ωB97M-V//ωB97X-D3(BJ) predicts that the gas-phase dissociation PI⁻ → P⁻ + I (remark: not checked against measurements) has a D(0 K) of 2.83 eV. scalar-relativistic CCSD(T) gives a free pair of neutral krypton and rhenium atoms (lowest state found, referenced to the free atoms) (remark: not checked against measurements; lacks spin-orbit coupling, which matters here) an interatomic potential energy U(r) at r = 3 Å of 0.314 eV, an interatomic potential energy U(r) at r = 3.25 Å of 0.145 eV, an interatomic potential energy U(r) at r = 3.5 Å of 0.054 eV and an interatomic potential energy U(r) at r = 3.75 Å of 0.009 eV. HSE06 on r²SCAN geometries gives an O atom (bonded to 1 In and 2 Ga; 2.70 Å from the defect) at an O vacancy holding one H (charge -1; as H on metal; the missing O was bonded to 2 In and 1 Ga; nearest metals In at 1.8 Å, Ga at 2.1 Å, In at 2.4 Å, In at 3.5 Å and Ga at 3.5 Å) in melt-quenched amorphous InGaZnO4 (quench rate 270 K/ps) (remark: such values missed their lab check; a learned potential made the glass; it may ionize in a larger cell; metals trap two of the electrons, and in HSE06 such forms are almost never as stable as charge +1) a ¹⁷O quadrupole coupling C_Q (eQV_zz/h) of 6.45 MHz. dielectric-dependent range-separated hybrid r²SCAN predicts that Zr_W–H_ad complex in free-standing monolayer 2H-WS2 (remark: the same atoms are lower as another defect; such values missed their lab check) has a (0/-) CTL above the VBM of 1.14 eV, a (0/-) CTL below the CBM of 1.79 eV and a (0/-1) charge transition level relative to the vacuum level of -5.29 eV.